compound, space group, theory, onset of direct absorption at 10 per μm [eV], direct absorption at 589 nm [per μm], efficiency of an ideal solar cell 0.5 μm thick by direct absorption [%]
Br6 Na1 Rb2 Sc1, No. 225, r²SCAN+rVV10 shifted to the HSE06 gap, 4.90, 0.00, 0.0
fluorite-type manganese(II) fluoride, -, r²SCAN+U shifted to the HSE06 gap, 7.70, 0.00, 0.0
Cl8 K6 Ni1, No. 225, r²SCAN+U+rVV10 shifted to the HSE06 gap, 5.28, 0.00, 0.0
Ba2GdNpO6, Fm-3m, r²SCAN shifted to the HSE06 gap, 5.31, 0.00, 1.3